At the r²SCAN level, the (0 0 1) surface plane of Sn4Au [I41/a, no. 88] (terminated by half a plane of Au, with 2 Sn beneath) shows an average surface stress (fxx + fyy)/2 (positive in tension) of -0.1 N/m. At the r2SCAN+rVV10 level, the (100) surface of PtB2S4O16 [P-1] (ending in O over SO2) shows a surface energy σ of 0.12 J m-2. At the r2SCAN+rVV10 with HSE06 band edges level, the I_Te defect in h-gallium telluride (remark: further charges may be stable) shows a (+/-) thermodynamic transition level above the valence band edge of 0.69 eV and a (+/-) thermodynamic transition level below the conduction band edge of 0.21 eV. According to r2SCAN+rVV10 with HSE06 band edges, the F_S defect in InSbS [C2/m, no. 12] (at the allowed chemical potentials that minimize its formation energy) (remark: further charges may be stable) has a defect formation energy ΔHD,q (q = +1, EF = EV) of 0.45 eV, a defect formation energy ΔHD,q (q = 0, EF = EV) of 1.35 eV, a defect formation energy ΔHD,q (q = -1, EF = EV) of 2.21 eV, a defect formation energy ΔHD,q (q = -2, EF = EV) of 4.02 eV and a defect formation energy ΔHD,q (q = -3, EF = EV) of 5.34 eV.